Simulation summary

Task: estimate the PBE+D3 result for MgZnSn2O6 (R3) (+3.6% biaxial strain in the (0001) plane, other dimensions held).
Answer: energy relative to the unstrained cell 34.79 meV/atom and mean in-plane stress, positive in tension 12.15 GPa

Q: What does DFT-LDA give for ZrSnS4 (P2/m, #10) (uniaxial ε_[001] = +2%, ε⊥ = 0)?
A: The energy relative to the unstrained cell is 3.044 meV/atom and the uniaxial stress, positive in tension is 2.250 GPa.

Task: estimate the MACE-MPA-0 (machine-learned potential) result for InGa2AlO6 (R3, #146) (ε_[1-100] = -1.5%, uniaxial).
Answer: energy relative to the unstrained cell 1.755 meV/atom and uniaxial stress, positive in tension -3.677 GPa

Q: What does DFT (PBEsol) give for Cs2PtC2 (P-3m1, #164) (ε_[0001] = +1.5%, uniaxial)?
A: The energy relative to the unstrained cell is 5.368 meV/atom and the uniaxial stress, positive in tension is 4.009 GPa.

Q: What does DFT (PBEsol) give for Na2TaBiO6 (P4/mmm, #123) (ε_[100] = +1%, uniaxial)?
A: The energy relative to the unstrained cell is 1.461 meV/atom and the uniaxial stress, positive in tension is 3.130 GPa.

Task: estimate the DFT (PBE) result for Zn2SnO4 (Pbam, #55) ((001)-plane biaxial strain: -0.5%).
Answer: energy relative to the unstrained cell 0.606 meV/atom and mean in-plane stress, positive in tension -1.204 GPa

Q: What does MACE-MPA-0 (machine-learned potential) give for Ru2IrCo (P3m1, #156) ((0001)-plane biaxial strain: +2%)?
A: The energy relative to the unstrained cell is 21.39 meV/atom and the mean in-plane stress, positive in tension is 12.10 GPa.

Task: estimate the DFT (r2SCAN) result for alpha-CsSnI3 (ε_[001] = +1.6%, uniaxial).
Answer: energy relative to the unstrained cell 1.488 meV/atom and uniaxial stress, positive in tension 0.594 GPa

Task: estimate the DFT (PBEsol) result for B8N7P (Pm, #6) (uniaxial ε_[010] = +1.6%, ε⊥ = 0).
Answer: energy relative to the unstrained cell 3.706 meV/atom and uniaxial stress, positive in tension 11.64 GPa

Task: estimate the DFT (r2SCAN) result for stannite-type Cu2ZnSnSe4 (uniaxial ε_[100] = +1.6%, ε⊥ = 0).
Answer: energy relative to the unstrained cell 1.448 meV/atom and uniaxial stress, positive in tension 1.340 GPa

Task: estimate the DFT-LDA result for Ga3AsSb2 (I-4m2) (+3% biaxial strain in the (001) plane, other dimensions held) (remark: doubtful).
Answer: energy relative to the unstrained cell 18.47 meV/atom

Q: What does DFT (PBEsol) give for Ba2LaNbO6 (C2/m) (-2% biaxial strain in the (100) plane)?
A: The energy relative to the unstrained cell is 11.64 meV/atom and the mean in-plane stress, positive in tension is -5.776 GPa.

Q: What does PET-OMAD-S (machine-learned potential) give for ZrSnHf2Si2O12 (C2, #5) (uniaxial ε_[010] = -3%, ε⊥ = 0)?
A: The energy relative to the unstrained cell is 5.168 meV/atom and the uniaxial stress, positive in tension is -2.645 GPa.

Task: estimate the PET-OMAD-S (machine-learned potential) result for Zr2TiMoN4 (I-4m2, #119) ((001)-plane biaxial strain: +2%).
Answer: energy relative to the unstrained cell 15.32 meV/atom and mean in-plane stress, positive in tension 10.64 GPa

Q: What does DFT (r2SCAN) give for Ba2SrTi3O9 (Cmmm, #65) (uniaxial ε_[100] = +1.6%, ε⊥ = 0)?
A: The energy relative to the unstrained cell is 3.058 meV/atom and the uniaxial stress, positive in tension is 5.289 GPa.

Task: estimate the PET-OMAD-S (machine-learned potential) result for TaHf4C2N3 (R-3m, #166) ((0001)-plane biaxial strain: +0.8%).
Answer: energy relative to the unstrained cell 2.129 meV/atom and mean in-plane stress, positive in tension 3.688 GPa

Task: estimate the DFT (PBE) result for ordered PbS0.5Se0.5 (R-3m, #166) (+4.5% biaxial strain in (0001), no Poisson relaxation).
Answer: energy relative to the unstrained cell 36.09 meV/atom and mean in-plane stress, positive in tension 4.151 GPa

Task: estimate the Stillinger-Weber (force field) result for Zn2SSe (Cm) (-0.5% biaxial strain in the (100) plane).
Answer: energy relative to the unstrained cell 0.526 meV/atom and mean in-plane stress, positive in tension -0.784 GPa

Q: What does DFT (PBE) give for Y2Cl3 (C2/m, #12) ((001)-plane biaxial strain: +3.6%)?
A: The energy relative to the unstrained cell is 6.533 meV/atom and the mean in-plane stress, positive in tension is 1.334 GPa.

Q: What does PET-MAD-S 1.6 (machine-learned potential) give for PdNiSi2 (Pmn2_1, #31) ((100)-plane biaxial strain: -3%)?
A: The energy relative to the unstrained cell is 12.53 meV/atom and the mean in-plane stress, positive in tension is -4.817 GPa.

Task: estimate the PET-MAD-S 1.6 (machine-learned potential) result for Ba2HfZrO6 (P4/mmm, #123) ((110)-plane biaxial strain: -1.6%).
Answer: energy relative to the unstrained cell 7.867 meV/atom and mean in-plane stress, positive in tension -5.532 GPa

Task: estimate the rigid-ion Morse (force field) result for Sr3Zr2TiO9 (Cmmm, #65) (strained +0.75% in shear between [010] and [100]).
Answer: energy relative to the unstrained cell 0.249 meV/atom and shear stress 0.784 GPa

Q: What does PET-OMAD-S (machine-learned potential) give for Ga2Al2P3As (Pm, #6) ((100)-plane biaxial strain: +2.4%)?
A: The energy relative to the unstrained cell is 12.27 meV/atom and the mean in-plane stress, positive in tension is 3.779 GPa.

Q: What does PET-OMat-S (machine-learned potential) give for TaNbO5 (P21/m) (+3.38% shear strain between [100] and [010])?
A: The energy relative to the unstrained cell is 2.708 meV/atom and the shear stress is 1.773 GPa.